Computed values

| formula | case | method | remark | quadrupole coupling C_Q of ⁷¹Ga [MHz] | field-gradient asymmetry η |
|---|---|---|---|---|---|
| amorphous InGaZnO4 (cooled at 270 K/ps) | Ga atom (bonded to 4 O at 1.81 to 1.89 Å), defect-free, quenched sample 5 | r²SCAN | such values missed their lab check; a learned potential made the glass | -20.6 | 0.63 |